Computed values

We ran DD-PBE0 on HSE06 geometries on the complex formed by germanium on the aluminum site and sulfur on the nitrogen site in aluminum nitride (charge -1, spin 1/2, about Cs symmetry, nucleus: Al with 4 N at 1.86 to 1.91 Å, 3.18 Å from the atom with the most spin, mean of 2 alike) and found that its e²qQ/h of ²⁷Al is -3.35 MHz and its atomic spin population (Voronoi partitioning) is 0.006 electrons.
When Mg on Al's site next to Mg on Al's site in α-Al2O3 (space group R-3c) (charge 0, spin 1, about Ci symmetry, nucleus: Al with 6 O at 1.83 to 1.98 Å, 1.96 Å from the atom with the most spin, mean of 2 alike) is calculated with r2SCAN on HSE06 geometries, the e²qQ/h of ²⁷Al is 2.87 MHz and the atomic spin population (Voronoi partitioning) is -0.005 electrons.